Computed values

ordered LiNbSe$_{1.5}$Te$_{0.5}$ [P3m1, #156] | DFT (PBEsol) | lowest optical phonon at the zone centre (negative if imaginary): 42.43 cm⁻¹
niobium(V) oxide (Nb$_2$O$_5$) [C2/m, #12], +1.6% strain applied along the [100] axis | DFT (PBEsol) | lowest optical phonon at the zone centre (negative if imaginary): 84.17 cm⁻¹ | mean electronic relative permittivity: 4.237 | long-wavelength refractive index (mean over directions): 2.058 [lab value: unstrained Nb2O5 (B, C2/c): refractive index = 2.64 (at 632.8 nm)]
Ga$_7$P$_5$As$_2$ [R3m, #160] | SCAN+rVV10 | theoretical band gap: 1.37 eV
strontium tin gallium silicide (Sr$_2$SnGaSi) [Pm, #6] | PBEsol+D3 | density of states within about 0.2 eV of the Fermi level: 0.458 states/eV per atom
YLiSe2 [P-3m1] | HSE06 hybrid DFT | theoretical band gap: 2.29 eV
strontium zinc copper germanide (SrZnCuGe$_2$) [I-4m2, #119] | PET-OMAD-S (machine-learned potential) | energy of formation: -0.42 eV per atom
IrPSe [Pmn2$_1$, #31] | DFT (PBEsol) (remark: doubtful) | mean electron mass: 0.54 electron masses
Pb2AlNbO6 [P4/mmm] | DFT (PBEsol) | bulk modulus: 185 GPa